Calculated properties

TiVSn2S8 [P-3m1], -3.6% biaxial strain in the (0001) plane by LDA (VWN) → net magnetization 0.08 Bohr magnetons per atom
AuNiCr₂ [#123], +2.4% strain applied along the [110] axis by HSE06 hybrid DFT → net magnetization 0.24 Bohr magnetons per atom
Pd₃NiFe₁₂ [#221], at the lattice parameters of Fe₁₂Co₃Ni by AM05 → net magnetization 2.10 Bohr magnetons per atom
Fe₃LaO₄ [#223] by TM → net magnetization 1.17 Bohr magnetons per atom
Fe₃CrV₄ [#123] by WC → net magnetization 0.17 Bohr magnetons per atom
RhKF₆ [#148], +2% (101̄0) biaxial strain by TM → net magnetization 0.25 Bohr magnetons per atom
Hf3V2Se9Te [P3m1] by r²SCAN+rVV10 → net magnetization 0.15 Bohr magnetons per atom
CaCu3O4 [Cmmm] by optB88-vdW → net magnetization 0.06 Bohr magnetons per atom
PtCo₃Fe [#11], at 8 gigapascals by r2SCAN meta-GGA → net magnetization 1.75 Bohr magnetons per atom
Ga₃Co₆Fe [#11], +3% strain applied along the [100] axis by DFT (PBEsol) → net magnetization 0.92 Bohr magnetons per atom
MoBaPO₆ [#149] by N12 → net magnetization 0.11 Bohr magnetons per atom
Mn₃ScS₄ [#166] by optPBE-vdW → net magnetization 0.00 Bohr magnetons per atom